Within PBEsol ΔSCF on r²SCAN+rVV10 geometries, a surface Hf atom (bonded to 5 O, and to F of the adsorbate; 1.3 Å below the adsorbate-free surface's top heavy atom) beside reacted NF3 (split into NO (with O from the slab, on O) and 3 × F (on Hf)) on hydroxylated monoclinic HfO2(001), with 7.6 bridging OH per nm² (coverage 0.95 per nm²) (remark: its lab check passed, but had no case like this; its calibration, in a metal, may not carry over; other products may be lower; less sure for a transition metal in a compound) is found to have a binding energy Eb of the hafnium 4f7/2 level with respect to the vacuum level of the surface without adsorbates (calibrated to one measured line) of 21.05 eV.